Computed values

ZrVSn [I4/mmm, no. 139] by r²SCAN => lowest optical phonon at the zone centre (negative if imaginary) 94.32 cm⁻¹
BiScSeTe<sub>2</sub> [R-3m, no. 166] by r2SCAN+rVV10 => lowest optical phonon at the zone centre (negative if imaginary) 14.99 cm⁻¹